First-principles data

AlB2-type ZrB2 (P6/mmm)
functional: BLYP
N(E) within ~0.4 eV of EF: 0.096 states/eV per atom

La2Pt5Zn5 (Pmmm), Fe_Pt defect (next to 6 Zn), 1 in 10
functional: mTASK
N(E) within ~0.4 eV of EF: 0.423 states/eV per atom
spin polarization near EF: -7.36 %
cell spin magnetic moment: 3.38 μB
maximum local spin moment: 3.373 μB

Au12Ge (Im-3), Cu substituting for Au, 1 in 24
functional: DFT (r2SCAN)
N(E) within ~0.4 eV of EF: 0.343 states/eV per atom

Hf3ZrCo2 (Pmc21), Ni_Co defect (next to 5 Hf and 2 Zr), 1 in 8
functional: hybrid DFT (HSE06)
N(E) within ~0.4 eV of EF: 0.516 states/eV per atom

Pt8In2P (Cmmm), Sn_In defect, 1 in 6
functional: HISS
N(E) within ~0.4 eV of EF: 0.288 states/eV per atom

Hf6CoP2 (P31m), Zr_Hf defect (11-fold site), 1 in 36
functional: DFT (r2SCAN)
N(E) within ~0.4 eV of EF: 0.660 states/eV per atom

Pd7Cu (Fm-3m), neutral Cu vacancy, 32-atom cell
functional: DFT-PBEsol
remark: doubtful
N(E) within ~0.4 eV of EF: 1.396 states/eV per atom

CaYAgIn (F-43m), Vac_Ag^× defect, 32-atom cell
functional: optB86b-vdW
N(E) within ~0.4 eV of EF: 0.602 states/eV per atom

TiSnS3Se (Imm2), As_Se defect, 1 in 6
functional: DFT (r2SCAN)
N(E) within ~0.4 eV of EF: 0.210 states/eV per atom

Sr2Ni4Mg3Zn3 (Cmmm)
functional: WC
N(E) within ~0.4 eV of EF: 0.518 states/eV per atom

YNiAl2 (Cmcm)
functional: DFT (LDA)
N(E) within ~0.4 eV of EF: 0.470 states/eV per atom

TiMo3S6Se2 (Pmm2), Mo_Ti^× defect, 48-atom cell
functional: rVV10
N(E) within ~0.4 eV of EF: 0.311 states/eV per atom

In3GaPSb3 (R3m)
functional: hybrid DFT (HSE06)
N(E) within ~0.4 eV of EF: 0.036 states/eV per atom

Co5Pd3 (I4/mmm), neutral Pd vacancy (next to 10 Co and 2 Pd), 32-atom cell
functional: DFT (r2SCAN)
N(E) within ~0.4 eV of EF: 0.833 states/eV per atom
spin polarization near EF: -68.35 %
cell spin magnetic moment: 43.55 μB
maximum local spin moment: 2.138 μB

Mn7Fe9 (Pm-3m), Zn_Mn defect (site 3 of 3), 1 in 14
functional: DFT-PBEsol
N(E) within ~0.4 eV of EF: 1.349 states/eV per atom
spin polarization near EF: 49.16 %
maximum local spin moment: 1.932 μB

Cr2GaSe4 (Fd-3m)
functional: DFT-PBEsol
N(E) within ~0.4 eV of EF: 0.363 states/eV per atom
spin polarization near EF: 16.03 %
maximum local spin moment: 2.976 μB

rock salt NbC, Bi_Nb defect, 1 in 16
functional: hybrid DFT (HSE06)
N(E) within ~0.4 eV of EF: 0.261 states/eV per atom

Cr2TiTa2C5 (R3m)
functional: DFT-PBEsol
remark: not the ground state
N(E) within ~0.4 eV of EF: 0.560 states/eV per atom
spin polarization near EF: 37.73 %
maximum local spin moment: 1.388 μB

SrZnCdGa2 (C2)
functional: SOGGA11
N(E) within ~0.4 eV of EF: 0.344 states/eV per atom

Sn6Ge5Si (P3m1), Vac_Ge^× defect (site 1 of 5), 36-atom cell
functional: DFT (r2SCAN)
N(E) within ~0.4 eV of EF: 0.207 states/eV per atom

Mg2Sc3Ag3 (P-1), neutral Ag-on-Sc antisite (next to 6 Ag, 4 Mg and 4 Sc), 32-atom cell
functional: rMS-RPBEl
N(E) within ~0.4 eV of EF: 0.684 states/eV per atom

CdCuSi2P4 (I-4)
functional: DFT (r2SCAN)
N(E) within ~0.4 eV of EF: 0.451 states/eV per atom
VRH shear modulus G: 31.32 GPa
aggregate Young's modulus Y (VRH): 84.20 GPa
ΔE_mix vs. I-42d CuSiP2 and I-42d CdSiP2: 38.49 meV per atom
Poisson's ratio νH in the Hill approximation: 0.344
longitudinal acoustic velocity (polycrystalline average): 5.891 km s⁻¹

LaAuSi (P63mc)
functional: HISS
N(E) within ~0.4 eV of EF: 0.332 states/eV per atom

PuH3 (P63/mmc), Hf_Pu defect, 1 in 6
functional: DFT (r2SCAN)
N(E) within ~0.4 eV of EF: 0.438 states/eV per atom
spin polarization near EF: 84.61 %
cell spin magnetic moment: 25.41 μB
maximum local spin moment: 4.253 μB

ZrTaV2Ge2 (P4mm)
functional: DFT (r2SCAN)
N(E) within ~0.4 eV of EF: 0.446 states/eV per atom

Sr2TiOsO6 (Fm-3m)
functional: rMS-RPBEl
N(E) within ~0.4 eV of EF: 0.469 states/eV per atom

Ca3Cu2Ni2As4 (P-3m1)
functional: hybrid DFT (HSE06)
N(E) within ~0.4 eV of EF: 0.283 states/eV per atom

TiMoC (R3m), N_C defect (site 2 of 2), 1 in 8
functional: MS-B86bl
N(E) within ~0.4 eV of EF: 0.695 states/eV per atom

Mg3Ir2RhSn3 (P-62m)
functional: DFT (r2SCAN)
N(E) within ~0.4 eV of EF: 0.407 states/eV per atom

HfNi2Si2 (I4/mmm)
functional: DFT-PBEsol
N(E) within ~0.4 eV of EF: 0.555 states/eV per atom

HfSnS2Te2 (P-3m1), Vac_S^× defect, 24-atom cell
functional: r2SCAN+D3(BJ)
N(E) within ~0.4 eV of EF: 0.206 states/eV per atom

gupeiite (Fe3Si), Na_Fe defect (next to 4 Fe and 4 Si), 1 in 24
functional: r2SCAN-L
N(E) within ~0.4 eV of EF: 0.761 states/eV per atom
spin polarization near EF: -27.52 %
cell spin magnetic moment: 46.6 μB
maximum local spin moment: 2.560 μB